formula; system; method; remark; initial-state Ga 1s binding-energy shift (relative to its element's mean in the defect-free film) [eV]; initial-state Ga 1s binding-energy shift (relative to the same atom without the defect) [eV]
amorphous InGaZnO4 (cooled at 270 K/ps); "Ga atom (bonded to 4 O; 2.92 Å from the defect) at an O vacancy (charge 0; the missing O was bonded to 2 In and 1 Ga; nearest metals In at 1.0 Å, In at 2.2 Å, Ga at 2.9 Å, Ga at 3.4 Å and Zn at 3.7 Å)"; DFT (r2SCAN); "not checked against measurements; a learned potential made the glass; the structure isn't a minimum in HSE06; with the core hole its sign may differ"; 0.13; -0.18
In-Ga-Zn oxide (amorphous, 2:1:2 metal atomic ratio); "Ga atom (bonded to 4 O; 3.61 Å from the defect) at an O vacancy (charge +2; the missing O was bonded to 1 In and 3 Zn; nearest metals Zn at 1.8 Å, Zn at 2.7 Å, In at 3.1 Å, Zn at 3.5 Å and Ga at 3.6 Å)"; DFT (r2SCAN); "not checked against measurements; a learned potential made the glass; includes a lasting rearrangement of the glass; without the cell's charged background, about 0.2 eV higher per unit of positive charge; with the core hole its sign may differ"; -0.15; -0.15